ωB97X-D3(BJ) run on gaseous SnCl3(SMe)⁺, doublet, cation of: trichloro(methanethiolato)tin finished: shortest centre–ligand Sn–Cl bond distance = 2.242 angstrom, longest Sn–Cl distance from the central atom to a ligand = 2.254 angstrom, Sn–S interatomic distance = 2.521 angstrom, θ_min(Cl–Sn–Cl) = 114 degrees, largest Cl–Sn–Cl bond angle = 117 degrees, minimum Cl-Sn-S angle = 101 degrees
ωB97X-D3(BJ) run on gaseous SnCl2(CO)⁻, doublet, in loosely held pieces, anion of: carbonyldichlorotin finished: minimum internuclear distance r_min(Sn–Cl) = 2.484 angstrom, Sn–C interatomic distance = 4.040 angstrom